Calculations on the strontium scandium niobium oxide Sr$_2$ScNbO$_6$ [#25] with MACE-MPA-0 (machine-learned potential) yield a formation energy per atom of -3.19 eV/atom.
Calculations on Ga$_4$N$_3$As [#156] with PET-MAD-S 1.6 (machine-learned potential) yield a formation energy per atom of -0.36 eV/atom.
Calculations on In4Sb3P [P-43m] with GGA-PBEsol yield a formation energy per atom of -0.08 eV/atom.
Calculations on the cesium potassium selenide CsK$_3$Se$_6$ [#8] with LAK (remark: doubtful: it includes the strain energy of another functional's geometry) yield a formation energy per atom of -0.93 eV/atom.
With PET-MAD-S 1.6 (machine-learned potential), we obtain for Hf$_2$SSe$_2$Te [#156] (remark: doubtful: it includes the strain energy of another functional's geometry) a formation energy per atom of -1.25 eV/atom.
Calculations on the cesium gold indium bromide Cs$_2$AuInBr$_6$ [#123] with PET-OMAD-S (machine-learned potential) yield a formation energy per atom of -1.17 eV/atom.
With PET-OMat-S (machine-learned potential), we obtain for Ti2Ta2Si3Ge [Pmm2] a formation energy per atom of -0.36 eV/atom.
Calculations on the lithium copper iron oxide LiCuFeO$_2$ [#62] with PBE+U yield a formation energy per atom of -1.43 eV/atom.
Calculations on Au3Ag2In2Sn3 [Pm] with WC (remark: doubtful: it includes the strain energy of another functional's geometry) yield a formation energy per atom of -0.06 eV/atom.
With r²SCAN, we obtain for tetragonal BaO$_2$ [#139] a formation energy per atom of -2.14 eV/atom. In the lab, it shows a formation enthalpy of -629.7 kJ/mol (298 K).
With MACE-MPA-0 (machine-learned potential), we obtain for AsSbSTe2 [Pm] a formation energy per atom of -0.09 eV/atom.
Calculations on Zr$_2$Mo$_3$C$_3$Sn$_2$ [#156] with WC (remark: doubtful: it includes the strain energy of another functional's geometry) yield a formation energy per atom of 0.47 eV/atom.
Calculations on the niobium vanadium nitride NbVN$_2$ [#25] with AM05 (remark: doubtful: it includes the strain energy of another functional's geometry) yield a formation energy per atom of -1.21 eV/atom.
Calculations on GeSi$_{11}$ [#8] with optB88-vdW (remark: doubtful: it includes the strain energy of another functional's geometry) yield a formation energy per atom of 0.01 eV/atom.
With PBE+U, we obtain for Na$_2$VO$_3$F [#62] a formation energy per atom of -2.49 eV/atom.
With revTPSS, we obtain for CsCl-type InSe [Pm-3m] (remark: doubtful: it includes the strain energy of another functional's geometry) a formation energy per atom of -0.27 eV/atom. Experimentally, InSe (phase not stated) has a formation enthalpy of -28.2 kcal/mol (298 K, combustion calorimetry).
Calculations on intermetallic Ti$_6$IrAu [#200] with WC (remark: doubtful: it includes the strain energy of another functional's geometry) yield a formation energy per atom of -0.49 eV/atom.
Calculations on Ru$_2$MoGe$_2$Si$_4$ [#8] with AM05 (remark: doubtful: it includes the strain energy of another functional's geometry) yield a formation energy per atom of -0.39 eV/atom.
Calculations on the lithium silver aluminum nitride Li$_2$AgAlN$_2$ [#31] with PET-MAD-S 1.6 (machine-learned potential) yield a formation energy per atom of -0.52 eV/atom.
With MACE-MPA-0+D3(BJ) (machine-learned potential), we obtain for Mg3Be3Zn2S8 [C2/m] a formation energy per atom of -0.96 eV/atom.
With PBE+D3(BJ), we obtain for Zn$_3$Bi$_2$S$_2$Cl$_8$ [#12] a formation energy per atom of -0.98 eV/atom.
With rev-vdW-DF2, we obtain for the barium tin oxide BaSnO$_2$ [#99] a formation energy per atom of -2.08 eV/atom.
With GGA-PBE, we obtain for Zr$_2$N$_2$O [#139] (remark: doubtful: it includes the strain energy of another functional's geometry) a formation energy per atom of -2.15 eV/atom.
Calculations on the bismuth ruthenium oxide BiRuO$_3$ [#160] with AM05 (remark: doubtful: it includes the strain energy of another functional's geometry) yield a formation energy per atom of -0.83 eV/atom.